r2SCAN+rVV10 predicts that a (112)-oriented MgZnSn2Sb4 surface in #82 has a surface energy of 0.59 J/m^2. r²SCAN gives a (211)-oriented BaAs8 surface in #2 (remark: perhaps lowered by a distortion) a surface energy of 0.44 J/m^2. r²SCAN gives a (11-1)-oriented InGeO3 surface in #12 a surface energy of 1.22 J/m^2. r2SCAN+rVV10 predicts that a (201)-oriented Ca3Au2Bi surface in #62 has a surface energy of 0.81 J/m^2. r²SCAN predicts that the (010) surface of MgGa2SiN4 in Pmn21 has a surface energy of 1.88 J/m^2. r²SCAN predicts that a (40-1)-oriented Ti6CSe2 surface in #12 has a surface energy of 1.58 J/m^2. r²SCAN predicts that a (100)-oriented alpha-molybdenum digermanide surface has a surface energy of 1.92 J/m^2. r²SCAN gives a (100)-oriented beta-beryllia surface a surface energy of 1.03 J/m^2.